Computed values

Q: What does GGA-PBEsol give for zinc-blende aluminum arsenide (at 4.5 GPa)?
A: The bulk modulus is 91 GPa.
In the lab, AlAs (zincblende, F-43m) at ambient pressure shows a bulk modulus of 77 GPa.

Q: What does GGA-PBEsol give for tetragonal Cs2PdH4 (P42/mnm)?
A: The formation enthalpy is -0.32 eV atom⁻¹.

Q: What does HSE give for trigonal K2Ta2SeS3 (P3m1)?
A: The calculated VBM–CBM gap is 1.23 eV.

Task: estimate the HSE result for tetragonal RuPt2 (I4/mmm).
Answer: calculated VBM–CBM gap 0.00 eV

Q: What does PET-OMAD-S (machine-learned potential) give for rhombohedral B3GaAlSb5 (R3m)?
A: The lowest optical phonon frequency at Γ (imaginary shown as negative) is 34.31 cm^-1.

Task: estimate the HISS result for tetragonal Nb3Mn2Ag (P4/mmm).
Answer: average volume per atom 15.4 Å³/atom

Q: What does GGA-PBEsol give for tetragonal Cs2MoOBr5 (I4mm)?
A: The formation enthalpy is -1.49 eV atom⁻¹.

Q: What does r²SCAN give for orthorhombic Ti4Bi2Sb5As (Amm2) (+1.2% (010) biaxial strain)?
A: The a is 5.911 Å, the length of lattice vector b is 9.409 Å, the c is 9.539 Å, the ρ is 8.095 g cm⁻³, the mean distance to the closest neighbouring atom is 2.873 Å and the d_min(Bi–first shell) is 2.854 Å.

Task: estimate the GGA-PBEsol result for rhombohedral KGdTe2 (R-3m) (ε_[0001] = +1.6%, uniaxial).
Answer: mean strain normal to the load axis -0.406 %

Task: estimate the GGA-PBEsol result for CsIF6 (R-3).
Answer: calculated VBM–CBM gap 4.09 eV

Q: What does GLLB-SC give for monoclinic Br2ICl (C2/m) (+3% (001) biaxial strain)?
A: The calculated minimum direct energy gap is 2.410 eV.

Task: estimate the r²SCAN result for CdHf3N4 (Pm-3m).
Answer: average volume per atom 11.9 Å³/atom

Q: What does HSE12s give for Y2Ga3Al3 (Pmmm)?
A: The average volume per atom is 19.2 Å³/atom.

Task: estimate the PET-OMat-S (machine-learned potential) result for tetragonal Y2IrCuC (P4/mmm).
Answer: Hill-averaged shear modulus GH 57.63 GPa, isotropic Young's modulus in the Voigt–Reuss–Hill (VRH) scheme 148.3 GPa, c11 203.7 GPa, c12 32.78 GPa, c13 53.51 GPa and c33 422.9 GPa

Q: What does HSE06+D3 give for trigonal Mg2Al2S3Te2 (P-3m1) (-0.8% (0001) biaxial strain)?
A: The a is 3.897 Å, the c is 16.17 Å, the ρ is 3.545 g cm⁻³, the mean distance to the closest neighbouring atom is 2.413 Å, the d_min(Al–first shell) is 2.162 Å and the longest Al–X distance (X = first-shell neighbor) is 2.162 Å.

Q: What does HSE give for tetragonal CrCu3As2 (P-4m2)?
A: The bulk modulus is 93 GPa.